Calculated properties

Q: What does DFT-PBEsol give for Sn2Si3C4Ge(010) (Imm2) (6.9 Å thick layer)?
A: The average DOS within approximately ±0.2 eV of the Fermi level is 0.254 states/eV per atom.

Task: estimate the DFT-r2SCAN result for neutral indium on the rhodium site in MgRh2In (P4/mmm) (32-site supercell, all Δμ = 0 relative to the elemental phases).
Answer: energy of formation 1.26 eV